{"formula": "zircon-type ZrSiO4", "case": "pair made of N substituting for O and an O monovacancy, charge state -1", "xc": "r2SCAN", "remark": "such values missed their lab check", "initial-state Si 2p core-level binding energy shift relative to the pristine crystal for an atom 2.5 Å from the defect center [eV]": -0.81, "initial-state O 1s core-level binding-energy shift relative to the perfect crystal, averaged over 4 atoms 2.7 Å from the defect center [eV]": -0.33, "initial-state Si 2p core-level binding energy shift relative to the pristine crystal for an atom 2.8 Å from the defect center [eV]": -0.72, "initial-state O 1s core-level binding energy shift relative to the pristine crystal for an atom 3.0 Å from the defect center [eV]": -0.46, "initial-state O 1s core-level binding energy shift relative to the pristine crystal for an atom 3.2 Å from the defect center [eV]": -0.47, "initial-state O 1s core-level binding-energy shift relative to the perfect crystal, averaged over 2 atoms 3.3 Å from the defect center [eV]": -0.26}